Simulation summary

| formula | system | method | remark | result |
|---|---|---|---|---|
| interstitial N at the coincidence interface of RuAl(110) with N-terminated TiN(111) | one solute per 1.64 nm² of interface, lattice-matched at 13:21 surface cells with a 11.3° twist, mismatch strain of 1.7% and -1.2% taken up by TiN | DFT (r2SCAN) | not checked against measurements; an idealized interface, with no sites tried inside the TiN; the host has moments that may be an artifact | free surface segregation energy, bulk RuAl interstitial site → TiN fracture surface (negative when surface-bound) 0.17 eV |
| interstitial C at the metastable form of the coincidence interface of RuAl(110) with O-terminated α-quartz SiO2(0001) | one solute atom per 1.26 nm², matched at 10:6 surface cells, rotated by 0°, SiO2 strained by 1.1% and -1% | DFT (r2SCAN) | not checked against measurements; an idealized interface, with no sites tried inside the SiO2; the partner has distorted; the clean interface may be only metastable; the host has moments that may be an artifact; the interface was relaxed in a higher electronic state; the conductor would break within itself first; the fracture surfaces are metastable; the bare oxygen-rich face may have a lower form | fracture-surface segregation energy of an interstitial solute relative to bulk RuAl, solute on the RuAl side (negative if bound) -1.31 eV |
| RuAl(110)/WC-type TaN(0001) CSL heterointerface (Ta-terminated TaN) with interstitial B | one solute per 1.51 nm² of interface, lattice-matched at 6:10 surface cells with a 24.7° twist, mismatch strain of 1.6% and -0.5% taken up by TaN | DFT (r2SCAN) | not checked against measurements; an idealized interface, with no sites tried inside the TaN; its electronic state is unsure; the host has moments that may be an artifact; the conductor would break within itself first | fracture-surface segregation energy of an interstitial solute relative to bulk RuAl, solute on the RuAl side (negative if bound) -1.15 eV |